Task: estimate the HSE06 on r2SCAN geometries result for a Zn atom (bonded to 4 O; 3.98 Å from the defect) at an O vacancy holding one H (charge +1; as H on metal; the missing O was bonded to 3 Ga and 1 Zn; nearest metals Ga at 2.1 Å, Zn at 2.2 Å, Ga at 2.4 Å, Ga at 2.5 Å and Ga at 3.1 Å) in low-density amorphous InGaZnO₄ (5.53 g/cm³) (remark: such values missed their lab check; a learned potential made the glass; the structure isn't a minimum in HSE06).
Answer: C_Q (e²qQ/h) of ⁶⁷Zn -28.3 MHz

Q: What does LAK on r2SCAN geometries give for a Zn atom (bonded to 3 O; 3.74 Å from the defect) at an O vacancy (charge 0; the missing O was bonded to 1 In, 1 Ga and 1 Zn; nearest metals In at 1.1 Å, Zn at 1.8 Å, Ga at 2.9 Å, Zn at 3.1 Å and Zn at 3.3 Å) in amorphous oxide with a metal composition of In:Ga:Zn = 1:1:4 (remark: such values missed their lab check; a learned potential made the glass)?
A: The C_Q (e²qQ/h) of ⁶⁷Zn is 54.6 MHz.

Q: What does HSE06 on r2SCAN geometries give for a Zn atom (bonded to 5 O at 1.89 to 2.22 Å) in amorphous oxide with a metal composition of In:Ga:Zn = 2:2:1 (quenched structure 6, no defects) (remark: such values missed their lab check; a learned potential made the glass; the sign means little, as η is near 1)?
A: The C_Q (e²qQ/h) of ⁶⁷Zn is -32.7 MHz.

Task: estimate the LAK on r2SCAN geometries result for a Zn atom (bonded to 4 O at 1.94 to 2.01 Å) in amorphous oxide with a metal composition of In:Ga:Zn = 2:1:2 (quenched structure 3, no defects) (remark: such values missed their lab check; a learned potential made the glass; the sign means little, as η is near 1).
Answer: C_Q (e²qQ/h) of ⁶⁷Zn -9.3 MHz

Q: What does r2SCAN give for a Zn atom (bonded to 4 O at 1.87 to 2.04 Å) in amorphous In-Ga-Zn oxide (In:Ga:Zn = 1:3:2) (defect-free, quenched sample 5) (remark: such values missed their lab check; a learned potential made the glass)?
A: The C_Q (e²qQ/h) of ⁶⁷Zn is 26.3 MHz and the electric-field-gradient (EFG) asymmetry η is 0.43.

Q: What does LAK on r2SCAN geometries give for a Zn atom (bonded to 4 O at 1.93 to 2.22 Å) in amorphous oxide with a metal composition of In:Ga:Zn = 1:3:6 (quenched structure 4, no defects) (remark: such values missed their lab check; a learned potential made the glass)?
A: The C_Q (e²qQ/h) of ⁶⁷Zn is 37.4 MHz.

Q: What does r2SCAN with semicore states give for a Zn atom (bonded to 5 O at 1.92 to 2.25 Å) in amorphous oxide with a metal composition of In:Ga:Zn = 1:4:1 (quenched structure 2, no defects) (remark: such values missed their lab check; a learned potential made the glass; the sign means little, as η is near 1)?
A: The C_Q (e²qQ/h) of ⁶⁷Zn is 11.6 MHz.

Task: estimate the LAK on r2SCAN geometries result for a Zn atom (bonded to 4 O; 3.59 Å from the defect) at an O vacancy holding one H (charge -1; as H on metal; the missing O was bonded to 2 Ga and 1 Zn; nearest metals Zn at 1.6 Å, Ga at 1.8 Å, Zn at 3.0 Å, Ga at 3.2 Å and Zn at 3.3 Å) in amorphous ternary oxide containing gallium and zinc in a mole ratio of 1 to 2 (remark: such values missed their lab check; a learned potential made the glass; metals trap two of the electrons, and in HSE06 such forms are almost never as stable as charge +1; the sign means little, as η is near 1).
Answer: C_Q (e²qQ/h) of ⁶⁷Zn 19.0 MHz

Task: estimate the LAK on r2SCAN geometries result for a Zn atom (bonded to 5 O at 1.92 to 2.29 Å) in amorphous In-Zn oxide (In:Zn = 1:1) (defect-free, quenched sample 2) (remark: such values missed their lab check; a learned potential made the glass; the sign means little, as η is near 1).
Answer: C_Q (e²qQ/h) of ⁶⁷Zn 17.5 MHz

Q: What does LAK on r2SCAN geometries give for a Zn atom (bonded to 4 O; 2.47 Å from the defect) at interstitial H (charge +1; as a hydroxyl; nearest metals Zn at 2.3 Å, Zn at 2.4 Å, Zn at 2.5 Å, Zn at 2.7 Å and Zn at 3.0 Å) in amorphous ternary oxide containing gallium and zinc in a mole ratio of 1 to 5 (remark: such values missed their lab check; a learned potential made the glass)?
A: The C_Q (e²qQ/h) of ⁶⁷Zn is 24.3 MHz.

Task: estimate the HSE06 on r2SCAN geometries result for a Zn atom (bonded to 4 O; 3.49 Å from the defect) at an O vacancy (charge +2; the missing O was bonded to 1 In and 3 Zn; nearest metals Zn at 2.2 Å, Zn at 2.6 Å, In at 2.7 Å, Zn at 2.7 Å and Zn at 3.3 Å) in amorphous In-Ga-Zn oxide (In:Ga:Zn = 3:1:1) (remark: such values missed their lab check; a learned potential made the glass).
Answer: C_Q (e²qQ/h) of ⁶⁷Zn 38.3 MHz

Q: What does HSE06 on r2SCAN geometries give for a Zn atom (bonded to 4 O; 3.71 Å from the defect) at an O vacancy (charge 0; the missing O was bonded to 1 In and 3 Zn; nearest metals Zn at 1.8 Å, Zn at 1.8 Å, Zn at 1.8 Å, In at 2.2 Å and Zn at 3.1 Å) in amorphous ternary oxide containing indium and zinc in a mole ratio of 1 to 3 (remark: such values missed their lab check; a learned potential made the glass; includes a lasting rearrangement of the glass)?
A: The C_Q (e²qQ/h) of ⁶⁷Zn is 22.1 MHz.

Task: estimate the r2SCAN result for a Zn atom (bonded to 5 O; 2.57 Å from the defect) at interstitial H (charge +1; as a hydroxyl; nearest metals Zn at 2.3 Å, Zn at 2.6 Å, Zn at 2.6 Å, In at 2.7 Å and In at 2.8 Å) in amorphous oxide with a metal composition of In:Ga:Zn = 1:1:2 (remark: such values missed their lab check; a learned potential made the glass).
Answer: C_Q (e²qQ/h) of ⁶⁷Zn -11.5 MHz and electric-field-gradient (EFG) asymmetry η 0.74

Task: estimate the LAK on r2SCAN geometries result for a Zn atom (bonded to 4 O; 3.21 Å from the defect) at an O vacancy (charge +2; the missing O was bonded to 3 In and 1 Zn; nearest metals In at 2.4 Å, In at 2.4 Å, In at 2.5 Å, Zn at 2.5 Å and Zn at 3.2 Å) in amorphous oxide with a metal composition of In:Ga:Zn = 4:1:1 (remark: such values missed their lab check; a learned potential made the glass).
Answer: C_Q (e²qQ/h) of ⁶⁷Zn -14.0 MHz

Q: What does r2SCAN with semicore states give for a Zn atom (bonded to 4 O at 1.89 to 2.00 Å) in amorphous In-Ga-Zn oxide (In:Ga:Zn = 5:1:3) (defect-free, quenched sample 1) (remark: such values missed their lab check; a learned potential made the glass)?
A: The C_Q (e²qQ/h) of ⁶⁷Zn is 21.4 MHz.

Task: estimate the HSE06 on r2SCAN geometries result for a Zn atom (bonded to 5 O at 1.92 to 2.21 Å) in amorphous oxide with a metal composition of In:Ga:Zn = 3:1:2 (quenched structure 1, no defects) (remark: such values missed their lab check; a learned potential made the glass).
Answer: C_Q (e²qQ/h) of ⁶⁷Zn 26.7 MHz